DFT results

crystal & functional & Eckart tunneling correction factor for the highest transition state at 100 °C & Eckart tunneling correction factor for the highest transition state at 200 °C & Eckart tunneling correction factor for the highest transition state at 300 °C & Eckart tunneling correction factor for the highest transition state at 400 °C \\
\hline
the gas-phase protolysis Ta(OH)2Cl3 + H2O → Ta(OH)3Cl2 + HCl & ωB97M-V//ωB97X-D3(BJ) & 1.1 & 1.1 & 1.1 & 1 \\
abstraction reaction Si(CH₃)₄ + CH₃ → Si(CH₂)(CH₃)₃ + CH₄ in the gas phase & ωB97M-V//ωB97X-D3(BJ) & 13 & 4.3 & 2.6 & 2 \\
the gas-phase protolysis BCl3 + CH3SH → BCl2SCH3 + HCl & ωB97M-V//ωB97X-D3(BJ) & 2 & 1.5 & 1.3 & 1.2 \\
gas-phase protonolysis Sb(N(CH₃)₂)3 + N₂H₄ → Sb(N(CH₃)₂)2(NH₂NH) + HN(CH₃)₂ & ωB97M-V//ωB97X-D3(BJ) & 2.3 & 1.7 & 1.4 & 1.3 \\